{"formula": "the gas-phase dissociation AlH(nBu)⁺ → Al(nBu)⁺ + H", "xc": "ωB97M-V//ωB97X-D3(BJ)", "remark": "not checked against measurements", "0 K dissociation energy [eV]": 3.27}
{"formula": "CpH adsorbed on Ni/Si-terminated NiSi(010) (axes b < a < c)", "xc": "detailed balance with unit sticking on rev-vdW-DF2", "remark": "this method missed its lab check on binding energies", "common logarithm of the desorption rate coefficient k_des in s⁻¹ at 200 °C": -5.2, "common logarithm of the desorption rate coefficient k_des in s⁻¹ at 300 °C": -1.1, "common logarithm of the desorption rate coefficient k_des in s⁻¹ at 400 °C": 1.8}
{"formula": "HfN", "sg": "Fm-3m", "case": "random distribution of hafnium vacancies, concentration 12% on the hafnium sublattice, 5.8 per 100 sites overall", "xc": "LDA on PBEsol geometries", "g(E_F), electronic density of states per atom at the Fermi level [states/(eV atom)]": 0.22}
{"formula": "AlF* → Al* + F* on Mo(321)", "xc": "r²SCAN+rVV10//rev-vdW-DF2", "remark": "the same calculation in rev-vdW-DF2 missed its lab check", "reaction barrier measured from the adsorbed reactant [eV]": 0.40, "E_TS relative to the gas-phase reactant [eV]": -3.19}
{"formula": "free-standing (011) slab of polar orthorhombic (Pca21) ZrO2 with 8 cation layers", "case": "clean slab at -1.5% equibiaxial strain, polar axis along [001], surfaces named for the initial (as-cut) polarization direction", "xc": "r²SCAN+rVV10", "remark": "not checked against measurements; the film left that phase as it relaxed, and what it became depends on the search; the k-mesh can miss a band edge", "ionization potential (IP) on the positive-polarization side [eV]": 6.08, "ionisation energy at the polarisation's negative face [eV]": 6.08, "χ (P⁺ surface) [eV]": 2.05, "electron affinity χ of the negatively poled surface [eV]": 2.05, "calculated bandgap energy (counting any surface states) [eV]": 4.03}
{"formula": "amorphous InGaZnO4", "case": "In atom (bonded to 5 O; 3.09 Å from the defect) at an O vacancy (charge 0; the missing O was bonded to 2 In and 1 Ga; nearest metals In at 1.9 Å, In at 1.9 Å, Ga at 3.0 Å, In at 3.1 Å and Ga at 3.5 Å)", "xc": "r²SCAN", "remark": "such values missed their lab check, which had only other elements; a learned potential made the glass", "QCC C_Q for In-115 [MHz]": 278, "asymmetry parameter of the nuclear quadrupole interaction": 0.78}
{"formula": "4H-SiC", "case": "vanadium-for-silicon substitution complexed with a silicon antisite on the carbon site, 4H polytype, charge state +1, C_3v symmetry", "xc": "r²SCAN", "mean Si–Si distance (defect Si to 3 neighbours) [Å]": 2.197, "total magnetic moment (spin contribution) [μ_B]": 0}
{"formula": "monoclinic HfO2", "sg": "P21/c", "case": "P on Hf's site, charge +1, C1 symmetry, local vibrational mode: the 4th highest of 4, mainly a stretch of O-P", "xc": "r²SCAN", "remark": "may lie within the host's longitudinal optical band", "mode kinetic energy fraction on O at 1.59 Å from the defect's P": 0.58, "kinetic energy distribution (KED) fraction for the P atom in the defect": 0.25, "mode kinetic energy fraction on O at 1.53 Å from the defect's P": 0.07}
{"formula": "wurtzite ZnO", "case": "vanadium-for-zinc substitution, defect charge +3, conc. 1E20 cm-3, w/o free-carrier scattering, directional avg.", "xc": "HSE06 (partly with r²SCAN force constants) + T-matrix and Boltzmann transport", "remark": "the same calculation in r2SCAN missed its lab check on dopants that give free carriers; the defect's scattering is probably a little low", "relative reduction in κ_ph (300 K) [%]": 49, "added lattice thermal resistivity Δ(1/κ_L) at 300 K [m K/kW]": 18}
{"formula": "the gas-phase reaction YCp3 → YCp2 + Cp", "xc": "PBE0-D3(BJ)", "remark": "not checked against measurements", "bond dissociation energy at 298 K (as an enthalpy) [kJ/mol]": 388.2, "entropy of reaction at 298 K and 1 bar [J/(mol K)]": 227}
{"formula": "Ru", "sg": "Fm-3m", "case": "Se on Ru's site at the intrinsic stacking fault on (111), relative to its site in the bulk", "xc": "PBEsol on rescaled r²SCAN geometries (VASP)", "remark": "not checked against measurements; the reference site may not be converged", "E_site at d = 1.1 Å from the fault center (hexagonal layer) [eV]": 0.605, "relative energy of the site with local cubic stacking at a distance of 3.2 Å from the middle of the fault [eV]": 0.216, "relative energy of the site with local cubic stacking at a distance of 5.4 Å from the middle of the fault [eV]": -0.017}
{"formula": "rutile TiO2 with 1 Ti replaced by Be and 2 O by F in a supercell of 8 formula units", "case": "lowest-energy config. found, zero-stress cell, s.g. Cm, ideal-rutile axes a ≤ b, monodomain, const. strain, 0 K", "xc": "GGA-PBEsol", "remark": "the same calculation in r2SCAN+rVV10 missed its lab check; the cell is polar, so this may be a frozen ferroelectric's response; undoped rutile TiO2 comes out much too soft", "smallest principal static dielectric constant ε_s,min": 63.9, "middle eigenvalue of the static dielectric tensor": 79.0, "largest principal static dielectric constant": 99.6}
{"formula": "non-crystalline In–Ga–Zn oxide with [In]:[Ga]:[Zn] = 2:1:3", "case": "O atom (bonded to 1 In, 1 Ga and 1 Zn; to 1 In, 1 Ga and 2 Zn without the defect; 1.76 Å from the defect) at an O vacancy (charge +2; the missing O was bonded to 2 In, 1 Ga and 1 Zn; nearest metals In at 2.2 Å, Ga at 2.3 Å, In at 2.3 Å, Zn at 2.9 Å and Zn at 3.4 Å)", "xc": "r²SCAN", "remark": "such values missed their lab check; a learned potential made the glass; includes a lasting rearrangement of the glass", "¹⁷O quadrupole coupling C_Q (eQV_zz/h) [MHz]": 3.94, "asymmetry parameter of the nuclear quadrupole interaction": 0.38}
{"formula": "Ba-doped m-ZrO2 (P21/c), 6.25 cat% Ba, with 3.12% compensating O vacancies", "case": "epitaxially strained to the (001) plane of the polar phase at 0% biaxial strain, in its own lowest-energy orientation, single Zr30Ba2O62 SQS", "xc": "r²SCAN+rVV10", "mean Born dynamical charge of Ba [e]": 2.88, "mean Born dynamical charge of Zr [e]": 5.26, "mean Born dynamical charge of O [e]": -2.64}
{"formula": "amorphous SiO2 with 4.1 OH/nm²", "case": "reaction [C2H3O2]* + Ru(acac)3 → acac* + [C2H3O2]Ru(acac)2 (Ru(acac)3 = tris(acetylacetonato)ruthenium) at a full inhibitor layer of acetic acid (bound by AcOH + OH* → C2H3O2* + H2O; 3.4 per nm²), 1.45 nm² supercell", "xc": "r²SCAN+rVV10", "remark": "not checked against measurements; crowded by its periodic images; from a constrained structure, not a true saddle; one patch of a glass that a learned potential made; the slab has a lower form", "activation barrier relative to the adsorbed state [eV]": 2.36}
{"formula": "non-crystalline In–Ga–Zn oxide with [In]:[Ga]:[Zn] = 5:1:3", "case": "Ga atom (with a share of the trapped electrons; neighbours O at 1.87, 1.88 and 1.95 Å; nearest metal Zn at 2.72 Å; 1.56 Å from the defect) at an O vacancy (charge 0; the missing O was bonded to 1 Ga and 2 Zn; nearest metals Ga at 1.6 Å, Zn at 1.7 Å, Zn at 1.8 Å, In at 3.0 Å and Ga at 3.4 Å)", "xc": "HSE06 ΔSCF on r²SCAN geometries", "remark": "not checked against measurements; a learned potential made the glass", "Ga 2p core-level binding energy shift relative to the Ga average in the defect-free film [eV]": 0.00}
{"formula": "the reaction SiCH3* + H* → CH4* + Si* on Si-terminated ZrSi2(021) (axes c < a < b)", "xc": "harmonic transition-state theory on r²SCAN+rVV10//rev-vdW-DF2", "remark": "the same calculation in rev-vdW-DF2 missed its lab check on barriers", "log10(k_f/s⁻¹) at 200 °C, per site at unit coverages": -13.9, "log10(k_f/s⁻¹) at 300 °C, per site at unit coverages": -9.1, "log10(k_f/s⁻¹) at 400 °C, per site at unit coverages": -5.8, "log₁₀(k_−1/s⁻¹), reverse step, per site with θ = 1 for each reacting adsorbate, T = 300 °C": -4.8}
{"formula": "substitutional Si on the Hf site in the Ti3AlC(001)/m-HfO2(001)/Ti3AlC(001) metal–insulator–metal stack", "case": "interface 1, 2.9 Å from the electrode's outer plane, site bound to 6 O, 7.5×10¹³ /cm²", "xc": "GGA-PBEsol", "remark": "one site in one model; another form of the defect shifts it differently; the oxide holds a little charge at the Fermi level; only its sign was checked against measurements", "change in the barrier to electrons at the gate electrode (positive when the effective work function goes up) [eV]": 0.02}
{"formula": "SiCl* on Si-terminated IrSi(011) (axis setting b < a < c)", "case": "surface cell area 1.57 nm²", "xc": "rev-vdW-DF2", "φ (coverage 7.6 nm⁻²) [eV]": 5.09, "layer-averaged Bader charge of the adsorbates at a surface density of 7.6 nm⁻² [e]": 0.31, "φ (coverage 10.2 nm⁻²) [eV]": 5.17, "layer-averaged Bader charge of the adsorbates at a surface density of 10.2 nm⁻² [e]": 0.22}
{"formula": "gaseous B(OMe)2⁺", "case": "singlet, cation of: dimethoxoboron", "xc": "ωB97X-D3(BJ)", "zero-point vibrational energy [eV]": 2.420}
{"formula": "the gas-phase dissociation InH3(SMe2) → InH2(SMe2) + H", "xc": "CCSD(T)//ωB97X-D3(BJ)", "remark": "not checked against measurements", "bond dissociation energy at 0 K [eV]": 3.13}
{"formula": "step in which adsorbed CH3C and adsorbed O react to give adsorbed CH2C and adsorbed OH on Rh(111)", "xc": "RPBE//rev-vdW-DF2", "barrier height from the separately adsorbed reactants [eV]": 1.58}
{"formula": "2H-WSe2", "sg": "P63/mmc", "case": "C on W's site, with the pure elements as reservoirs", "xc": "HSE06", "remark": "a hybrid suits this metal reservoir poorly; not checked against measurements", "defect formation energy at mid-gap [eV]": 7.34, "lowest-formation-energy charge state at midgap [e]": -1, "E_form at the VBM (q = +1) [eV]": 7.43, "E_form at the VBM (q = 0) [eV]": 7.46, "E_form at the VBM (q = -1) [eV]": 8.10, "E_form at the VBM (q = -2) [eV]": 9.32}
{"formula": "reaction 5 RhF6(g) + 13 SiH3CH3(g) → Rh5Si3(s) + 10 SiF3CH3(g) + 39/2 H2(g) + 3 CH3(g)", "xc": "ωB97M-V with measured sublimation enthalpies and rev-vdW-DF2's formation energy of the solid", "remark": "this method missed its lab check", "reaction enthalpy at 298 K [eV]": -95.48}